Simulation summary

[DFT-PBEsol] α-cristobalite SiO2(101) with a single-silanol density of 4.9 nm⁻², band of the antisymmetric N-C stretch of CH3 bonded to N (mixed with the rock of CH3 bonded to N; the lower in wavenumber of 2 such; one mode per cell) at the reacting site after the step O-H* + SiMe2(NMe2)2 → O-SiMe(NMe2)2* + CH4, 1.6 nm² cell (remark: not checked against measurements; the product may have lower forms; rough, from few k-points): in-plane infrared intensity Ix + Iy per cell = 38 km/mol